{"formula": "tetragonal AlFe3Rh4", "sg": "P4/mmm", "xc": "r2SCAN+DMFT at 600 K with a fixed double counting", "proportion of states on the magnetic ions at the poorer edge of the DMFT band gap, defined as 0 if the gap is absent or set by a broad band [%]": 0.00, "mean long-time local moment on iron in dynamical mean-field theory [μB]": 2.85}
{"formula": "orthorhombic B4MoTi3W2", "sg": "Amm2", "case": "double counting: fixed, bands: pbesol, kelvin: 600", "xc": "PBEsol+DMFT at 600 K with a fixed double counting", "proportion of states on the magnetic ions at the poorer edge of the DMFT band gap, defined as 0 if the gap is absent or set by a broad band [%]": 0.00}